First-principles data

the gas-phase dissociation WCl4(OiPr)2⁻ → WCl4(OiPr)⁻ + OiPr
functional: ωB97M-V//ωB97X-D3(BJ)
remark: not checked against measurements; far from the other functionals
fragmentation energy at 0 K: 3.50 eV

CuInP2S6-type monolayer of CuGaP2Se6 in its polar form, the polar form is taken with its dipole pointing up, doped by two symmetric gates, carriers at 300 K, atoms held fixed, steps are vacuum above minus below, each extrapolated to the plane midway between the outermost atoms
functional: PBEsol with spin-orbit coupling
remark: not checked against measurements
potential step at a p-type carrier density of 10×10¹³ cm⁻²: 334.5 mV
potential step at a p-type carrier density of 3×10¹³ cm⁻²: 343.5 mV
potential step at a p-type carrier density of 1×10¹³ cm⁻²: 338.2 mV
ΔV (undoped): 330.4 mV
electrostatic potential step at ne = 1×10¹³ cm⁻²: 321.7 mV
electrostatic potential step at ne = 3×10¹³ cm⁻²: 308.1 mV

antipolar orthorhombic (Pbca) HfO2 with N on 1.56% of the anion sites and F on 1.56% of the anion sites, fully relaxed Hf32O62NF supercell
functional: r²SCAN
remark: not checked against measurements
shortest pseudocubic lattice parameter: 5.011 angstrom
intermediate-length cell edge in the pseudocubic setting: 5.071 angstrom
largest pseudocubic lattice parameter: 5.229 angstrom

Ti(NMe2)4 adsorbed on hydroxylated β-Ga2O3(010), with 5.8 terminal OH and 5.8 bridging OH per nm², associative (non-dissociative) adsorption at 0.73 nm⁻²
functional: r²SCAN+rVV10
remark: partly dissociated, with a bond stretched by over 18%; at best metastable, as a reacted form is lower in r2SCAN+rVV10
Bader net charge on the adsorbed molecule or its fragments: 0.16 e
adsorption-induced vacuum level shift: -0.31 eV

F-decorated O vacancy near the interface of amorphous La2O3 on amorphous SiO2, 0.5 Å from interface 1 on the amorphous La2O3 side
functional: r²SCAN
remark: one site in one model; not checked against measurements
Eb(F) referenced to F interstitial 4.8 Å inside a-SiO2, bound > 0, EF = midgap of a-La2O3: 2.90 eV

the gas-phase protolysis Hf(OH)3I + H2O → Hf(OH)4 + HI
functional: transition-state theory with Eckart tunneling on PBE0-D3(BJ)//ωB97X-D3(BJ)
remark: the same calculation in ωB97M-V missed its lab check on rates
log10 rate constant (cm3 molecule-1 s-1, 100 °C, high-P limit): -16.3
log10 rate constant (cm3 molecule-1 s-1, 200 °C, high-P limit): -15.6
log10 rate constant (cm3 molecule-1 s-1, 300 °C, high-P limit): -15.2
log10 rate constant (cm3 molecule-1 s-1, 400 °C, high-P limit): -14.8

gaseous WBrCl4
functional: ωB97M-V//ωB97X-D3(BJ)
ground-state spin degeneracy 2S+1: 2

PH3 adsorbed on Al-terminated NiAl(100)
functional: rev-vdW-DF2
remark: this method missed its lab check on binding energies
Gibbs adsorption energy within the harmonic approximation at 200 °C and 10 Pa: 0.24 eV
Gibbs adsorption energy within the harmonic approximation at 300 °C and 10 Pa: 0.45 eV
Gibbs adsorption energy within the harmonic approximation at 400 °C and 10 Pa: 0.67 eV

rhodium silicide RhSi (Pnma, No. 62), P_i migration, P on the Si site with that Si atom displaced, slowest direction, along [100]
functional: r²SCAN + harmonic transition-state theory
remark: not checked against measurements; the lowest interstitial has a host atom off its site, which may take a high barrier to reach; in the undisturbed crystal it would dissolve less, bind to vacancies more strongly and perhaps move faster; one saddle of the network is mostly a move of host atoms, with an assumed prefactor; one hop wasn't confirmed by a DFT saddle, so a barrier may be higher; most of the impurity would be trapped at vacancies, so a measured diffusivity would be lower; reaching this path from the most stable site may cost more
log₁₀ D (D in m²/s) at 100 °C: -25.1
log₁₀ D (D in m²/s) at 400 °C: -17.1
log₁₀ D (D in m²/s) at 800 °C: -13.4
Arrhenius activation energy Ea of diffusion at 400 °C: 1.33 eV
log10 D0 (D0 in m²/s, T = 400 °C): -7.2

hafnon (HfSiO4), Sb incorporated on the Hf sublattice, charge 0, spin 1/2, about D2d symmetry, nucleus: Si with 4 O at 1.62 to 1.63 Å, 3.63 Å from the atom with the most spin, mean of 4 alike
functional: HSE
remark: this charge is never the stable one; the isotropic part lacks core polarization
²⁹Si a_iso: -13.6 MHz
anisotropic ²⁹Si hyperfine constant b (A∥ = a + 2b): -1.63 MHz

bare Al(111), band of the bend of CH bonded to two C and Ru (mixed with the C-C stretch of CH bonded to two C and Ru; the highest in wavenumber of 6 such; 2 modes per cell) at the reacting site after the step RuCp2 → Ru(C5H5)* + C5H5*, 1.1 nm² cell
functional: r²SCAN+rVV10
remark: the product may have lower forms
share of the assigned vibration in the band: 53 %

α-cristobalite SiO2(101) with 4.9 single silanols per nm², reaction Mg-O-H* + Sn(NMe2)4 → Mg-O-Sn(NMe2)3* + HNMe2 (next cycle's ligand exchange; following O-H* + MgCp2 → O-Mg(C5H5)* + CpH and then O-Mg(C5H5)* + H2O → O-Mg(OH)* + CpH; the grafted Mg is bonded to two O and one OH of the surface), 1.63 nm² cell
functional: rev-vdW-DF2//r²SCAN+rVV10
remark: r2SCAN+rVV10 missed its lab check on barriers; a barrierless path may exist; the reference surface relaxed to a lower form; the starting fragment isn't quite the equation's
activation energy from the adsorbed state: 0.26 eV
ETS relative to the separated reactants: -1.62 eV
back-reaction barrier from the surface-bound products: 0.63 eV
overall activation energy (maximum energy increase from any state to any later state, including desorption): 0.96 eV